Simulation summary

| Crystal | System | Functional | Remark | Result |
|---|---|---|---|---|
| gaseous TiCl3(NHMe)⁺ | doublet, cation of: trichloro(methylamido)titanium | ωB97X-D3(BJ) | the ion is at best metastable | stockholder (Hirshfeld) charge on Ti 0.55 e; net charge on each Cl atom from Hirshfeld population analysis -0.01 e; Hirshfeld charge on the methylamido ligand 0.47 e; Hirshfeld spin population on the Ti atom 0.01; Hirshfeld atomic spin population of each Cl 0.00; Hirshfeld spin population on the methylamido ligand 0.93 |
| gaseous TiCp⁻ | triplet, anion of: (cyclopentadienyl)titanium | ωB97X-D3(BJ) | a ground state's spin is unsure | stockholder (Hirshfeld) charge on Ti -0.53 e; sum of Hirshfeld atomic charges over the C5H5 ligand -0.47 e; Hirshfeld spin population on the Ti atom 1.92; Hirshfeld spin density on the cyclopentadienyl ligand 0.08 |
| gaseous TiCl(OH)2 | name: chlorodihydroxotitanium | ωB97X-D3(BJ) | - | stockholder (Hirshfeld) charge on Ti 0.59 e; stockholder (Hirshfeld) charge on Cl -0.24 e; net charge of each hydroxo group from Hirshfeld population analysis -0.17 e; Hirshfeld spin population on the Ti atom 0.99; Hirshfeld spin population on the Cl atom 0.01; sum of the O and H Hirshfeld spin populations in each hydroxo ligand 0.00 |
| gaseous TiCl4(PMe3)⁺ | doublet, cation of: tetrachloro(trimethylphosphine)titanium | ωB97X-D3(BJ) | - | stockholder (Hirshfeld) charge on Ti 0.41 e; minimum Hirshfeld charge on a single Cl atom -0.07 e; most positive chlorine Hirshfeld atomic charge -0.02 e; Hirshfeld charge on the trimethylphosphine ligand 0.83 e; Hirshfeld spin population on the Ti atom 0.02; minimum stockholder (Hirshfeld) spin population at an individual Cl atom 0.00 |